Computed values

formula & space group & system & functional & remark & result \\
\hline
gaseous CFBrI & - & name: bromofluoroiodomethyl radical & ωB97X-D3(BJ) & - & C-F distance 1.328 Å; C-Br distance 1.870 Å; C-I distance 2.068 Å; Br-C-F angle 113 degrees; Br-C-I angle 119 degrees; F-C-I angle 114 degrees \\
dissociative electron attachment to gas-phase In(SiH3)2 producing In(SiH3)⁻ and SiH3 & - & - & B2GP-PLYP-D3(BJ)//ωB97X-D3(BJ) & not checked against measurements & thermochemical threshold energy at 0 K 0.57 eV \\
bare MgO(100) & - & Hf atom (bonded to 4 Cl, and to O of the surface) of intact adsorbed HfCl4, coverage 0.71 per nm² & r²SCAN ΔSCF on r²SCAN+rVV10 geometries & not checked against measurements; a bond of the surface opens; less sure, as electrons probably drifted into a level that the hole pulls down; less sure for a transition metal in a compound & core-level Hf 4f7/2 binding-energy shift (relative to Hf bonded to 4 Cl in gaseous HfCl4) -2.45 eV; final-state (screening) part of the Hf 4f7/2 shift (relative to Hf bonded to 4 Cl in gaseous HfCl4) -0.99 eV \\
gaseous WF2⁻ & - & anion of: tungsten difluoride & ωB97M-V//ωB97X-D3(BJ) & a ground state's spin is unsure & ground-state spin multiplicity 4 \\
AlN(10-10), with one NH2 on each top Al and one H on each top N, after replacing 6.5 NH2 per nm² by Cl & - & removal of one surface atom as AlCl3(g), 0.93 nm² surface cell & rev-vdW-DF2//r²SCAN+rVV10 & not checked against measurements; an upper bound & removal energy (at the easiest site found, with any ligands taken from the surface) 6.00 eV \\
the reaction RhCl(CO)2* → RhCl(CO)* + CO* on Rh(211) & - & - & RPBE//rev-vdW-DF2 & this method puts whole depositions too far uphill & reaction energy (each species adsorbed separately) -0.61 eV \\
gas-phase dissociative ionization e⁻ + SiH2(NEt2)2 → SiH2(NEt2)⁺ + NEt2 + 2 e⁻ & - & - & B2GP-PLYP-D3(BJ)//ωB97X-D3(BJ) & not checked against measurements & thermochemical threshold energy at 0 K 9.98 eV \\
intermediate IM2 in the attack of H3PO4 on Si(OSiH3)3-OSiH3 (a molecular model of SiO2) leading to Si–O cleavage in water & - & 3 further explicit waters, etchant at 1 mol/L, associative path; at this point: adduct & B3LYP-D4/C-PCM & - & Si-O distance (bond to the leaving group) 1.948 Å \\
bixbyite In2O3 & Ia-3, no. 206 & O_i-H_i, charge +1, C1 symmetry, local vibrational mode: the 2nd highest of 4, a bend or wag of H across its bond to O & r²SCAN & - & share of the mode's kinetic energy (on the defect's H) 0.99; angle of the motion from a ⟨110⟩ direction (for the defect's H) 5 degrees \\
a shorted capacitor of tetragonal (P4mm) BaTiO3 (001) between Ni-ended NiAl(001) electrodes & - & 17 cation planes thick, ending in TiO2, CsCl-type NiAl strained to fit the film, abrupt single-domain model, at the interface that the polarization points toward & r²SCAN+rVV10 & not checked against measurements & distance from the film's outermost cations to the electrode's first plane 1.86 Å; buckling of the electrode's first plane 0.00 Å; Bader charge of the nearer half of the electrode 1.05 e/nm²; mean Bader charge of the film's outermost O -1.22 e; greatest height of the film's O beyond its outermost cations -0.04 Å \\
tetragonal MoSi2 & I4/mmm, no. 139 & C11b-type, sheared along [100] on the (011) plane, remaining stresses relaxed to zero & RPBE & past the first instability in r2SCAN & true shear stress (at 17.5% shear strain) 24.7 GPa; true shear stress (at 19.2% shear strain) 24.3 GPa; true shear stress (at 21% shear strain) 22.9 GPa \\
initially bare wurtzite-structure ZnO(10-10) in which each of 1.5 O per nm² has been replaced by 2 F & - & 1.34 nm² surface cell & r²SCAN+rVV10 & - & number of broken back bonds in the cell 0.0 \\
reaction Ru(cyclo[C(C(CH3)2)CHCHC(CH3)CHCH])(tmm)* → Ru(tmm)* + cyclo[C(C(CH3)2)CHCHC(CH3)CHCH]* on Ru(0001) & - & tmm: trimethylenemethane & optB88-vdW//rev-vdW-DF2 & this method puts whole depositions too far uphill & reaction energy (each species adsorbed separately) -0.39 eV \\
Hf0.5Zr0.5O2 in the polar orthorhombic Pca2_1 phase & - & (001) epitaxial film, +3% biaxial strain, alloy modeled by one Hf16Zr16O64 SQS & r²SCAN+rVV10 & - & volume per cation site 34.97 Å³; mean polar displacement of the anions from their fluorite sites 0.246 Å; mean in-plane stress (positive if tensile) 11.6 GPa \\
anatase (TiO2) & - & point defect Al_Ti, charge +1, spin 1, about Cs symmetry, nucleus: Ti with 6 O at 1.85 to 2.28 Å, 2.06 Å from the atom with the most spin & r²SCAN on HSE06 geometries & a lower, rearranged state exists; in a test radical the isotropic part was over 25% off the all-electron value & isotropic ⁴⁷Ti hyperfine coupling a 4.24 MHz; axial ⁴⁷Ti hyperfine coupling b (A∥ = a + 2b) -0.07 MHz \\
gas-phase ligand exchange between TiF4 and Al(CH3)2Cl to form TiClF3 and Al(CH3)2F & - & - & collision-limit rate theory on PBE0-D3(BJ)//ωB97X-D3(BJ) & not checked against measurements; no saddle was found, and the real rate may be far lower & log10 of an upper bound on the rate constant in cm³ molecule⁻¹ s⁻¹ (100 °C, high-pressure limit) -9.9; log10 of an upper bound on the rate constant in cm³ molecule⁻¹ s⁻¹ (200 °C, high-pressure limit) -9.8; log10 of an upper bound on the rate constant in cm³ molecule⁻¹ s⁻¹ (300 °C, high-pressure limit) -9.7; log10 of an upper bound on the rate constant in cm³ molecule⁻¹ s⁻¹ (400 °C, high-pressure limit) -9.6 \\
low-density amorphous InGaZnO4 (5.24 g/cm³) & - & O atom (bonded to 1 In, 1 Ga and 1 Zn; 3.53 Å from the defect) at an O vacancy (charge 0; the missing O was bonded to 1 In, 1 Ga and 1 Zn; nearest metals In at 1.4 Å, Ga at 1.4 Å, Zn at 2.6 Å, Zn at 3.4 Å and Zn at 3.5 Å) & HSE06 on r²SCAN geometries & such values missed their lab check; a learned potential made the glass & quadrupole coupling C_Q of ¹⁷O 5.14 MHz \\
baddeleyite-type hafnium(IV) oxide & - & Tc substitutional on Hf, net spin 0 μB at charge +3 and 1 μB at charge +2 & HSE & the host also self-traps holes; such barriers missed their lab check, and real ones can be far lower & classical capture barrier from the configuration-coordinate curves (hole capture at charge +2) 0.05 eV; Marcus capture barrier (hole capture at charge +2) 0.06 eV \\
gas-phase reaction SiH3N(CH3)2 + Al(CH3)3 → SiH2(CH3)(N(CH3)2) + AlH(CH3)2 & - & - & PW6B95-D3(BJ)//ωB97X-D3(BJ) & not checked against measurements & reaction enthalpy at 298 K -2.3 kJ/mol \\
OH-terminated amorphous Al2O3 (7.2 OH nm⁻²) & - & reaction [C2H3O2]* + AlMe3 → Me* + [C2H3O2]AlMe2* (AlMe3 = trimethylaluminium) at a full inhibitor layer of acetic acid (bound by AcOH + OH* → C2H3O2* + H2O; 5.4 per nm²), 1.11 nm² supercell & HSE06-D3(BJ)//r²SCAN+rVV10 & not checked against measurements; from a constrained structure, not a true saddle; one patch of a glass that a learned potential made; the reference layer relaxed to a lower form; the slab has a lower form & transition-state energy (relative to the separated reactants) 0.76 eV; activation barrier (from the adsorbed state) 2.04 eV \\
the gas-phase dissociative ionization e⁻ + SbF2Cl → SbF2 + Cl⁺ + 2 e⁻ & - & - & CCSD(T)//ωB97X-D3(BJ) & not checked against measurements & thermochemical threshold energy at 0 K 16.52 eV \\
C replacing N at the 180° (21-30) DW in wurtzite-phase AlN & - & IDB*, kink density 1 per 2.5 cells, wall displacement via kink migration, charge -1, wall coverage one defect per 82 Å² & PBEsol on r²SCAN+rVV10 geometries & not checked against measurements; uncorrected for its images' field, which can attract the wall & barrier for the wall to step through the defect (easier direction) 0.793 eV; barrier for the wall to step through the defect (harder direction) 0.793 eV; highest overall climb for the wall to pass the defect (easier direction) 1.004 eV; highest overall climb for the wall to pass the defect (harder direction) 1.012 eV \\
perovskite-phase SrHfO3 with Ga occupying 1 of the Hf sites and F occupying 1 of the O sites in 8 formula units & - & lowest-energy configuration found, zero stress, space group P1, pseudocubic axes with a ≤ b ≤ c & r²SCAN+rVV10 & not checked against measurements & lattice constant a 4.050 Å; lattice constant b 4.051 Å; lattice constant c 4.072 Å; volume per formula unit 66.79 Å³; mean bond angle at the anions that join octahedra 158.5 degrees; largest deviation of a cell angle from 90° 0.1 degrees \\
Ga_S in free-standing monolayer 2H-MoS2 & - & - & dielectric-dependent range-separated hybrid r²SCAN & such values missed their lab check & transition level above valence band (+1/0) 0.97 eV; transition level below conduction band (+1/0) 1.79 eV; transition level relative to the vacuum level (+1/0) -5.69 eV; transition level above valence band (0/-1) 1.95 eV; transition level below conduction band (0/-1) 0.80 eV; transition level relative to the vacuum level (0/-1) -4.71 eV \\
amorphous In-Ga-Zn-O (In:Ga:Zn = 1:3:6) & - & Ga atom (with a share of the trapped electrons; neighbours O at 1.85, 1.94 and 1.97 Å; nearest metal Ga at 2.58 Å; 1.32 Å from the defect) at an O vacancy (charge 0; the missing O was bonded to 2 Ga and 1 Zn; nearest metals Ga at 1.3 Å, Ga at 1.3 Å, Zn at 3.0 Å, Zn at 3.0 Å and Zn at 3.5 Å) & r²SCAN & a learned potential made the glass; includes a lasting rearrangement of the glass & gain of s electrons in the atom's sphere (relative to the same atom without the defect) 0.08 \\
HfO2/SiO2 (IL)/Si(110) & - & O atom (bonded to 2 Si at 1.61 to 1.67 Å with an angle of 139°; 3.3 Å from the defect's centre; 0.7 Å into the amorphous SiO2 from the Si/SiO2 interface at the channel's upper face) at a Si dangling bond (backed by three Si, a centre of the Pb family) (charge 0; spin moment 1 μB; 0.8 Å into the Si from the Si/SiO2 interface at the channel's upper face) in a stack & HSE06 ΔSCF & atoms' shifts narrowly missed their lab check; one small model of the interface; the mean of any spin-split line & core-level O 1s binding-energy shift (relative to the same atom without the defect) 0.00 eV \\
gas-phase dissociative ionization e⁻ + SiMe2(OMe) → SiMe(OMe) + CH3⁺ + 2 e⁻ & - & - & CCSD(T)//ωB97X-D3(BJ) & not checked against measurements & thermochemical threshold energy at 0 K 11.96 eV \\
amorphous In-Ga-Zn oxide (In:Ga:Zn = 1:1:2) & - & In atom (neighbours O at 2.10, 2.11, 2.12, 2.14 and 2.36 Å; nearest metal Ga at 3.22 Å; 4.22 Å from the defect) at an O vacancy holding one H (charge 0; as H on metal; the missing O was bonded to 1 In, 1 Ga and 2 Zn; nearest metals In at 2.0 Å, In at 2.0 Å, Zn at 2.1 Å, Ga at 2.6 Å and Zn at 3.3 Å) & r²SCAN & a learned potential made the glass; it may ionize in a larger cell; this form is never the stable one in HSE06 & net s spin on the atom (in its PAW sphere) 0.006 electrons; net p spin on the atom (in its PAW sphere) 0.002 electrons; net d spin on the atom (in its PAW sphere) 0.000 electrons \\
amorphous Ga2O3 & - & O atom (bonded to 3 Ga; 3.65 Å from the defect) at an O vacancy (charge +2; the missing O was bonded to 3 Ga; nearest metals Ga at 2.4 Å, Ga at 2.4 Å, Ga at 3.0 Å, Ga at 3.2 Å and Ga at 3.5 Å) & r²SCAN & not checked against measurements; a learned potential made the glass; includes a lasting rearrangement of the glass; without the cell's charged background, about 0.2 eV higher per unit of positive charge; with the core hole its sign may differ & initial-state O 1s binding-energy shift (relative to its element's mean in the defect-free film) -0.69 eV; initial-state O 1s binding-energy shift (relative to the same atom without the defect) -0.37 eV \\
amorphous indium gallium oxide with an atomic In:Ga ratio of 1:1 & - & O atom (bonded to 1 In and 2 Ga at 1.86 to 2.15 Å), undefected host, quenched structure no. 3 & LAK on r²SCAN geometries & such values missed their lab check; a learned potential made the glass & quadrupole coupling C_Q of ¹⁷O 4.59 MHz \\
amorphous SiO2 with a surface OH density of 4.1 nm⁻² & - & Cl atom (in C3H7Cl2Si; bonded to Si; one of 2 alike) of the adsorbed product of the step O-H* + Si(nPr)Cl3 → O-Si(nPr)Cl2* + HCl, areal coverage of 0.69 per square nanometer & r²SCAN on r²SCAN+rVV10 geometries & one small patch, and a learned potential made the glass; the surface is metastable, as it has a lower form; the product may have lower forms & Bader charge of Cl (ground state) -0.75 e; Bader charge of Cl (with the core hole, counting its charge) 0.04 e; adsorbate's gain of Bader electrons with the core hole (which overstates the charge transfer) 0.08; range of the initial-state Cl 2p3/2 shifts over the like atoms (highest less lowest) 0.25 eV \\
amorphous In-Ga-Zn-O (In:Ga:Zn = 3:2:1) & - & In atom (bonded to 6 O at 2.07 to 2.41 Å), undefected host, quenched structure no. 2 & HSE06 on r²SCAN geometries & such values missed their lab check, which had only other elements; a learned potential made the glass & quadrupole coupling C_Q of ¹¹⁵In 286 MHz \\